We ran rigid-ion Morse (force field) on Mg₃ZnSn₂O₈ in R3̄m, No. 166 and found that its C44 is 43.80 GPa, its VRH Poisson's ratio is 0.353, its longitudinal wave velocity of the polycrystalline aggregate is 6.452 km/s, its v_t (polycrystal) is 3.079 km/s and its θ_D from the mean sound velocity is 456.7 K.